Simulation summary

adsorbate-free Al (111) facet, F atom (bonded to C; one of 6 alike) of intact adsorbed hexafluoroacetylacetone (enol), coverage 0.91 per nm² | r²SCAN ΔSCF on r²SCAN+rVV10 geometries (remark: not checked against measurements; the hole is probably overscreened in this small cell) | core-level F 1s binding-energy shift (relative to F bonded to C in gaseous Hhfac, a mean over 6 such atoms, after adding the adsorbate-free surface's work function): -2.05 eV | final-state (screening) part of the F 1s shift (relative to F bonded to C in gaseous Hhfac, a mean over 6 such atoms, after adding the adsorbate-free surface's work function): -1.38 eV
bare, unpassivated amorphous Al2O3, F atom (in F5W; bonded to W, and to Al of the surface; F-W 2.00 Å, F-surface Al 1.99 Å) of reacted WF6 (split into F5W (on Al and O) and F (on Al)), coverage 0.90 per nm² | r²SCAN ΔSCF on r²SCAN+rVV10 geometries (remark: not checked against measurements; one small patch, and a learned potential made the glass; other products may be lower; less sure, as electrons probably drifted into a level that the hole pulls down) | F 1s binding energy shift relative to F bonded to W in gas-phase WF6: -1.80 eV | final-state relaxation contribution to the F 1s chemical shift from fluorine bonded to tungsten in the free WF6 molecule: -0.83 eV